Crystal & Symmetry & Case & Method & Remark & Surface binding energy per adsorbed Cl atom with respect to ½ Cl$_2$ (negative if favourable, not ZPE-corrected) [eV] \\
\hline
NiSi & Pnma, No. 62 & freestanding 0.67-nm-thick (010)-oriented thin film, 4 atomic planes, ordered array of 3.5 Cl adatoms per nm² on the upper surface & PBEsol on rescaled r2SCAN geometries & not checked against measurements & -2.10 \\